compound	space group	case	method	E_sol(V) [eV]	enthalpy of dissolution per V atom at saturation [eV]	V solute misfit volume ΔV [Å^3]
Ir3Si2	P-3m1	vanadium dissolved at low concentration	r2SCAN	-0.82	0.74	2.2
W8Cr	I4/mmm	dilute V solute	r2SCAN	-1.00	-0.56	1.3